Simulation summary

formula & space group & system & method & remark & formation energy [eV/atom] & experiment \\
\hline
AuCuSnBi & P3m1 & - & PET-OMat-S (machine-learned potential) & - & -0.04 & - \\
In$_3$GaP$_2$Sb$_2$ & Fmm2 & - & GGA-PBEsol & - & -0.11 & - \\
magnesium diselenite (MgSe$_2$O$_5$) & Pbcn & - & GGA-PBE & doubtful: it includes the strain energy of another functional's geometry & -1.29 & - \\
Ga4Al2P3Sb3 & Cm & - & SCAN & doubtful: it includes the strain energy of another functional's geometry & -0.30 & - \\
chalcopyrite AgGaS2 & I-42d & - & rev-vdW-DF2 & doubtful: it includes the strain energy of another functional's geometry & -0.58 & formation enthalpy -302.8 kJ/mol, or -0.7846 eV/atom (298 K, EMF) \\
GaAl$_3$N$_4$ & Cm & - & MACE-MPA-0 (machine-learned potential) & - & -1.23 & - \\
CoNiGeSi & Pmc2$_1$ & - & AM05 & doubtful: it includes the strain energy of another functional's geometry & -0.45 & - \\
HfSnSe4 & C2/m & - & PET-OMAD-S (machine-learned potential) & doubtful: it includes the strain energy of another functional's geometry & -0.79 & - \\
B$_3$P$_2$N & Cmc2$_1$ & - & PET-OMat-S (machine-learned potential) & - & -0.42 & - \\
InGa$_2$Al$_3$As$_4$P$_2$ & P1 & - & GGA-PBEsol & - & -0.36 & - \\
HfTeO$_5$ & Pnma & - & SevenNet-l3i5 (machine-learned potential) & - & -1.88 & - \\
Ru2GeSi & P21 & - & r²SCAN & - & -0.45 & - \\
AuInO$_2$ & R$\bar{3}$m & - & SevenNet-l3i5 (machine-learned potential) & - & -0.99 & - \\
Pd$_4$SnPbGe$_2$ & Cc & - & GGA-PBE & doubtful: it includes the strain energy of another functional's geometry & -0.38 & - \\
In$_2$Al$_5$Ga$_3$Sb$_{10}$ & Pm & - & GGA-PBEsol & - & -0.09 & - \\
Zn$_2$NCl & P3m1 & - & LDA & doubtful: it includes the strain energy of another functional's geometry & -0.45 & - \\
Lu4Ag2LiCuS8 & Cm & - & RPBE & - & -1.41 & - \\
Cs$_2$TiBrI$_5$ & I4mm & - & optB88-vdW & - & -1.66 & - \\
Al$_2$AsI & Cm & - & LDA & doubtful: it includes the strain energy of another functional's geometry & -0.28 & - \\
iron(III) sulfide (Fe$_2$S$_3$) & R$\bar{3}$c & - & SevenNet-0 (machine-learned potential) & - & -0.43 & - \\
Mg$_3$Si$_2$GeN$_6$ & P31m & - & GGA-PBE & - & -0.80 & - \\
ceria (CeO$_2$) & - & - & MACE-MPA-0 (machine-learned potential) & - & -3.62 & formation enthalpy -1088.7 kJ/mol, or -3.7612 eV/atom (298 K) \\
1T-chromium ditelluride & - & 2D sheet, thickness 1 layer & MACE-MPA-0 (machine-learned potential) & doubtful: it includes the strain energy of another functional's geometry & -0.20 & - \\
ZrTiS$_4$ & Pc & - & r²SCAN & doubtful: it includes the strain energy of another functional's geometry & -1.52 & - \\
HfGeSn2O8 & I-4m2 & - & LDA & doubtful: it includes the strain energy of another functional's geometry & -2.09 & - \\
Fe2SSe & P4mm & - & rev-vdW-DF2 & - & -0.46 & - \\
HfVN2 & P-6m2 & - & GGA-PBE & - & -1.18 & - \\
La$_2$CeIr$_9$ & R3m & - & PET-OMat-S (machine-learned potential) & - & -0.56 & - \\
molybdenum phosphide (MoP) & P$\bar{6}$m2 & - & GGA-PBEsol & doubtful: it includes the strain energy of another functional's geometry & -0.75 & - \\
LiCuBi2O6 & R32 & - & MACE-MPA-0 (machine-learned potential) & - & -1.13 & - \\
PbPTe$_3$ & R$\bar{3}$ & 2D sheet, thickness 1 layer & rev-vdW-DF2 & - & 0.02 & - \\
orthorhombic zinc monoantimonide & - & - & LAK & doubtful: it includes the strain energy of another functional's geometry & -0.08 & formation enthalpy -4.552 kcal/mol (298 K) \\